DFT results

At the hybrid DFT (HSE06) level, Mn on the Mg site in beta-NaFeO2-type magnesium silicon nitride (1 in 8) shows a substitution energy of 1.13 eV.
At the DFT (r2SCAN) level, HgBi2(10-11) in P-3m1 (9.4 Å film) shows a density of states within about 0.2 eV of the Fermi level of 0.258 states/eV per atom.
At the WC level, La6NSe3S2 in C2/m (remark: doubtful: it includes the strain energy of another functional's geometry) shows a formation energy of -2.06 eV/atom.
According to TM, Hf6Al2N in Fm-3m has a theoretical band gap of 0.00 eV.